Calculated properties

compound & symmetry & case & method & remark & oxygen-17 hyperfine interaction tensor eigenvalue closest to zero [MHz] & ¹⁷O A-tensor eigenvalue of intermediate magnitude [MHz] & ¹⁷O principal hyperfine coupling constant (largest in magnitude) [MHz] & core correction A1c to the ¹⁷O Fermi-contact hyperfine coupling [MHz] \\
\hline
tetragonal strontium titanium oxide & - & Au at the Ti position (Au(Ti)), charge -2, spin 1/2, about C1 symmetry, nucleus: O with 1 Ti at 1.75 Å, 1 Au at 2.31 Å and 3 Sr at 2.45 to 3.08 Å, 2.31 Å from the atom with the most spin & HSE06 & this charge is never the stable one; some of the distortion may be the host's own & 7.07 & 7.94 & 8.13 & -0.07 \\
monoclinic hafnium dioxide & P21/c & C–Ta complex (C(O)–Ta(Hf)), charge +2, spin 1/2, on the O site with 3 Hf at a mean 2.08 Å, about C1 symmetry, nucleus: O with 1 C at 1.44 Å, 1 Ta at 2.19 Å and 2 Hf at 2.22 to 2.23 Å, 1.44 Å from the atom with the most spin & HSE06 & - & 0.68 & 2.95 & -34.0 & 8.67 \\
hafnium zirconate & Pc & Al–Sc complex (Al(Hf)–Sc(Hf)), polar orthorhombic phase, Hf and Zr in alternate (001) planes, charge -1, spin 1/2, about C1 symmetry, nucleus: O with 1 Al at 1.91 Å, 1 Zr at 2.33 Å and 1 Sc at 2.58 Å, with the most spin & HSE06 & this charge is never the stable one & 69.4 & 69.6 & -283 & 101 \\
alpha-quartz silicon dioxide & - & Al–Na complex (Al(Si)–Na(i)), charge -1, spin 1/2, about C1 symmetry, nucleus: O with 1 Si at 1.65 Å, 1 Al at 1.72 Å and 1 Na at 2.19 Å, 1.65 Å from the atom with the most spin & HSE06 & this charge is never the stable one & -23.1 & -23.4 & -33.4 & 2.01 \\
α-aluminium oxide & - & Ca–H complex (Ca(Al)–H(i)), charge +2, spin 1, about C1 symmetry, nucleus: O with 4 Al at 1.88 to 2.12 Å and 1 O at 2.14 Å, 7.11 Å from the atom with the most spin & HSE06 & - & 9.86 & 9.96 & -104 & 32.1 \\
rock-salt magnesia & - & N–N complex (N(O)–N(O)), charge +3, spin 1/2, about C2v symmetry, nucleus: O with 6 Mg at 2.08 to 2.20 Å, 3.03 Å from the atom with the most spin, mean of 4 alike & HSE06 & - & -2.01 & -2.15 & -6.80 & 0.96 \\
monoclinic zirconium oxide & P21/c & Ti–Y complex (Ti(Zr)–Y(Zr)), charge 0, spin 1/2, about C1 symmetry, nucleus: O with 1 Ti at 1.86 Å, 1 Zr at 2.14 Å and 1 Y at 2.47 Å, 2.33 Å from the atom with the most spin & HSE06 & a lower, rearranged state exists & 2.87 & 4.07 & -99.5 & 30.1 \\
monoclinic gallia & - & Ag at the Ga position (Ag(Ga)), charge +1, spin 1/2, on the Ga site with 6 O at a mean 2.00 Å, about C1 symmetry, nucleus: O with 3 Ga at 1.92 to 2.13 Å and 1 Ag at 2.04 Å, 2.7 Å from the atom with the most spin & HSE06 & - & -6.44 & -6.64 & -28.5 & 5.75 \\
bixbyite indium sesquioxide & Ia-3 & Mg–F complex (Mg(In)–F(i)), charge -1, spin 1/2, on the In site with 6 O at a mean 2.18 Å, about C1 symmetry, nucleus: O with 3 In at 2.12 to 2.18 Å and 1 Mg at 2.19 Å, 2.61 Å from the atom with the most spin & HSE06 & a lower, rearranged state exists & -6.47 & -6.54 & -41.1 & 9.71 \\
B4 zinc(II) oxide & - & S–S complex (S(O)–S(O)), charge +1, spin 1/2, about Cs symmetry, nucleus: O with 4 Zn at 1.93 to 1.99 Å, 3.36 Å from the atom with the most spin, mean of 2 alike & HSE06 & this charge is never the stable one & -2.03 & -2.12 & -22.0 & 5.75 \\
hafnium orthosilicate & I41/amd & F–vacancy complex (F(O)–Va(O)), charge -2, spin 1/2, about Cs symmetry, nucleus: O with 1 Si at 1.62 Å and 2 Hf at 2.11 to 2.25 Å, 3.91 Å from the atom with the most spin, mean of 2 alike & HSE06 & - & -8.95 & -9.10 & -13.4 & 0.81 \\